Computed values

crystal, case, method, remark, result
"fluorinated monoclinic HfO2(-111), with 18.3 F per nm²", "recoil ejection of F from the surface, kick 50° from the outward normal at a random open azimuth to the F atom, which has 1 F-Hf bond to the surface and is outermost, 1.31 nm² cell at 0 K, one trajectory after a recoil of 11.14 eV", r²SCAN molecular dynamics, -, magnetic moment within the F's atomic spheres (at 7.96 fs) 0.00 μB; magnetic moment within the F's atomic spheres (at 18.35 fs) 0.00 μB; magnetic moment within the F's atomic spheres (at 30.29 fs) 0.00 μB; magnetic moment within the F's atomic spheres (at 43.11 fs) 0.36 μB; magnetic moment within the F's atomic spheres (at 57.76 fs) 0.44 μB
m-ZrO2, "yttrium-nitrogen pair (Y_Zr–N_O), charge +3, at a 3-fold site of O, C1 symmetry, local vibrational mode: the highest of 2", HSE06 at r²SCAN's lattice, "its lab check passed, but had no case like this", harmonic wavenumber 1195 cm-1